Simulation summary

1. monoclinic Nb22 Ta1 Ti1 (C2/m): HSE06 (remark: doubtful: it includes the strain energy of another functional's geometry) energy of mixing from TiNb11 and TaNb11 in the Cmmm structure -0.647 meV/atom